At the PBE level, YVCoAg (space group Amm2) shows a formation enthalpy of 0.20 eV atom⁻¹.
At the r²SCAN0 level, ordered Ga0.5Al0.5Sb (space group P3m1) shows a computed direct band gap of 1.727 eV.
At the PET-OMat-S (machine-learned potential) level, Co2FeAl (space group Cmmm) shows an E − E(Cmmm order, 50% unlike pairs) of -1.532 meV per atom.
According to LDA, Sr2PbSnO6 (space group P4/mmm) (remark: doubtful) has a density of states N(E) averaged over approximately EF ± 0.2 eV of 0.026 states/eV per atom.
At the PBE+D3(BJ) level, matlockite-type BaFI (space group P4/nmm) (-1.5% uniaxial strain along [110]) (remark: doubtful: it relaxed to a cell whose proportions differ from the given one's by over 8%) shows a CBM effective mass of 0.45 mₑ.
According to AM05, Sr2BiTaO6 (space group P4/mmm) (remark: doubtful) has a density of states N(E) averaged over approximately EF ± 0.2 eV of 0.106 states/eV per atom.
At the PW91 level, CdHg6Se2Te5 (space group R3m) (remark: doubtful: it includes the strain energy of another functional's geometry) shows a formation enthalpy of -0.19 eV atom⁻¹.
According to PBEsol, BaPbTi2O6 (space group Pmm2) ((010) biaxial strain, ε = +1.6%) (remark: doubtful) has a directionally averaged hole effective mass (harmonic mean) of 1.117 mₑ.
According to PBEsol, InGa4AlAs6 (space group P3m1) (ε_[0001] = -1%, uniaxial) has an energy relative to the unstrained structure of 1.031 meV per atom and a uniaxial stress (tension positive) of -1.359 GPa.
At the PBE+D3(BJ) level, Ca2N (space group R-3m) shows a formation enthalpy of -0.81 eV atom⁻¹.
At the PBE level, HfZrN2 (space group P-6m2) (+1.5% biaxial strain in the (11-20) plane) (remark: doubtful) shows a mean Fermi velocity ⟨vF⟩ of 4.583 10⁵ m/s.
According to PBEsol, ZrSiC2 (space group P63mc) has a crystal density of 4.507 g/cm^3, an average nearest-neighbor distance of 1.951 Å, a lattice constant a of 3.357 Å, a c-axis lattice parameter of 10.82 Å and a mean bond length between the Zr site and its 4 nearest neighbours of 2.135 Å.
According to PBEsol, Ga3AlAs4 (space group P3m1) (+1% biaxial strain in the (0001) plane) has an energy relative to the unstrained structure of 2.247 meV per atom and an average of the two in-plane principal stresses (tension taken as positive) of 1.581 GPa.
At the r2SCAN level, GaAl2N3 (space group C222) shows a longest Ga bond length in the first coordination shell of 1.953 Å.
At the r2SCAN level, a nanosheet of WS2 (remark: doubtful) shows a directionally averaged hole effective mass (harmonic mean) of 2.302 mₑ.
At the PET-OMAD-S+D3(BJ) (machine-learned potential) level, SbScSe2Te (space group R3m) (remark: without LO-TO splitting) shows a highest Γ-point phonon frequency of 265 cm-1.
According to PBEsol, ordered Hf0.75Zr0.25O2 (space group I-42m) (remark: doubtful) has a directionally averaged hole effective mass (harmonic mean) of 1.276 mₑ.
According to r2SCAN, ordered Mg0.5Zn0.5O (space group P-4m2) (+1.5% (001) biaxial strain, out-of-plane dimension fixed) (remark: without LO-TO splitting) has a highest Γ-point phonon frequency of 517 cm-1.
According to HSE06, SiHfO4 (space group Cmmm) has a computed direct band gap of 3.562 eV.
According to PBE, Ag3CdNiSe4 (space group P-43m) (AFM stacking of FM (001) layers) has a total magnetic moment per atom of 0.00 μB/atom.
According to PET-OMat-S (machine-learned potential), CrMnNi2As2 (space group P-62m) ((0001) biaxial strain, ε = +1.5%) has an average volume per atom of 13.5 A^3/atom.
According to PBE+D3(BJ), ordered MoS1.75Se0.25 (space group Cm) (+1.6% (100) biaxial strain, out-of-plane dimension fixed) has an energy relative to the unstrained structure of 7.010 meV per atom and an average of the two in-plane principal stresses (tension taken as positive) of 4.157 GPa.
According to Stillinger-Weber (force field), ordered Hg0.5Zn0.5S0.5Te0.5 (space group R3m) has a GH of 23.82 GPa, an isotropic Young's modulus in the Voigt–Reuss–Hill (VRH) scheme of 63.65 GPa, a second-order elastic constant C11 of 99.95 GPa, a second-order elastic constant C12 of 49.96 GPa, a second-order elastic constant C13 of 45.31 GPa and a second-order elastic constant C33 of 102.2 GPa.
At the PET-OMat-S (machine-learned potential) level, GeSi3C (space group Cm) shows an average volume per atom of 16.5 A^3/atom.